Calculated properties

formula & space group & method & alloy formation enthalpy from the P4mm parent compounds Cs2Ca2AsSb and Cs2Ca2PSb [meV atom⁻¹] \\
\hline
Cs4Ca4AsPSb2 & I4mm, No. 107 & r²SCAN0 & -0.179 \\